## BaSrHf2O6 (Fm-3m), +1% (111) biaxial strain, out-of-plane dimension fixed
DFT-PBE results
average nearest-neighbor distance: 2.279 Å
shortest Hf–neighbor distance in the first coordination shell: 2.107 Å
largest Hf–ligand distance in the first coordination shell: 2.107 Å

## Lu2CoZrO6 (Fm-3m), in the La2CoZrO6 lattice
DFT-PBE results
average nearest-neighbor distance: 2.170 Å
⟨d⟩ from the Lu site to its 12 NNs: 2.860 Å

## Ti2Mo2CN (Imm2), +1.6% (100) biaxial strain, out-of-plane dimension fixed
DFT-PBEsol results
average nearest-neighbor distance: 2.042 Å
shortest N–neighbor distance in the first coordination shell: 2.000 Å
largest N–ligand distance in the first coordination shell: 2.136 Å

## cubic Cs3AlF6 (Fm-3m), +1% axial strain along [110] at fixed cross-section
DFT-PBEsol results
average nearest-neighbor distance: 2.215 Å
shortest Cs–neighbor distance in the first coordination shell: 2.783 Å
largest Cs–ligand distance in the first coordination shell: 3.329 Å

## PbMgSSe (P-6m2), in the PbCdSSe lattice
rev-vdW-DF2 results
average nearest-neighbor distance: 2.599 Å
⟨d⟩ from the Mg site to its 4 NNs: 2.695 Å

## TiPdZn2 (Fm-3m), +2.4% axial strain along [110] at fixed cross-section
DFT-PBEsol results
average nearest-neighbor distance: 2.633 Å
shortest Zn–neighbor distance in the first coordination shell: 2.632 Å
largest Zn–ligand distance in the first coordination shell: 2.680 Å

## MgTc4O8 (R-3m), in the MgMn4O8 lattice
DFT-PBEsol results
average nearest-neighbor distance: 2.024 Å
⟨d⟩ from the Tc site to its 6 NNs: 2.049 Å

## Sr2FeTaO6 (P4/mmm), sheared by +6.75% between the [100] and [001] axes
DFT-PBEsol results
average nearest-neighbor distance: 2.082 Å
shortest Ta–neighbor distance in the first coordination shell: 1.959 Å
largest Ta–ligand distance in the first coordination shell: 1.963 Å

## SnSe, sheet, -1% biaxial strain in its plane
DFT-PBEsol results
average nearest-neighbor distance: 2.693 Å
thickness d from the bottommost to the topmost atom: 2.734 Å
shortest Sn–neighbor distance in the first coordination shell: 2.693 Å
largest Sn–ligand distance in the first coordination shell: 2.970 Å

## 1T-PtS2, in the PtSe2 lattice
PBE+D3(BJ) results
average nearest-neighbor distance: 2.448 Å
⟨d⟩ from the S site to its 3 NNs: 2.448 Å

## Ca2TiRuO6 (I4/m), on the lattice of Sr2TiRuO6
DFT-PBE results
average nearest-neighbor distance: 2.091 Å
⟨d⟩ from the Ca site to its 12 NNs: 2.799 Å

## Pt4SeS7, sheet, +0.5% biaxial strain in its plane
DFT (r2SCAN) results
average nearest-neighbor distance: 2.401 Å
thickness d from the bottommost to the topmost atom: 2.648 Å
shortest Se–neighbor distance in the first coordination shell: 2.497 Å
largest Se–ligand distance in the first coordination shell: 2.497 Å

## PtSi2C2Sn (Imm2), +2% uniaxial strain along [100], other dimensions held
DFT-PBE results
average nearest-neighbor distance: 2.026 Å
shortest Pt–neighbor distance in the first coordination shell: 2.395 Å
largest Pt–ligand distance in the first coordination shell: 2.395 Å

## TaSi2 (P6422), in the CrSi2 lattice
DFT-PBEsol results
average nearest-neighbor distance: 2.448 Å
⟨d⟩ from the Ta site to its 10 NNs: 2.504 Å

## HfTaSe4 (P-3m1), +1.2% shear strain between [11-20] and [0001]
rev-vdW-DF2 results
average nearest-neighbor distance: 2.638 Å
shortest Ta–neighbor distance in the first coordination shell: 2.627 Å
largest Ta–ligand distance in the first coordination shell: 2.629 Å

## HfSnSe4, 2D form
DFT-PBEsol results
average nearest-neighbor distance: 2.674 Å
thickness d from the bottommost to the topmost atom: 3.170 Å
a: 3.728 Å
cell length b: 6.613 Å
⟨d⟩ from the Sn site to its 6 NNs: 2.716 Å